{"compound": "OCH₃-terminated α-cristobalite SiO₂(101) at 4.9 OCH₃ nm⁻²", "system": "etch step (*O)3Si(OCH3) + HF(g) → (*O)3SiF + CH3OH(g) (HF replacing OCH3), periodic slab with a lateral area of 1.63 nm²", "method": "transition-state theory on rev-vdW-DF2//r2SCAN+rVV10", "remark": "r2SCAN+rVV10 missed its lab check on barriers", "log10 of the forward rate per vacant site (s⁻¹) from the gas at a reactant partial pressure of 1 Torr and 25 °C": -9.5, "log10 of the forward rate per vacant site (s⁻¹) from the gas at a reactant partial pressure of 1 Torr and 250 °C": -4.6, "log10 of the forward rate per vacant site (s⁻¹) from the gas at a reactant partial pressure of 1 Torr and 600 °C": -1.9, "log₁₀[k(25 °C)/s⁻¹] for reaction from the adsorbed complex": -6.7, "log₁₀[k(250 °C)/s⁻¹] for reaction from the adsorbed complex": 1.3, "log₁₀[k(600 °C)/s⁻¹] for reaction from the adsorbed complex": 5.5}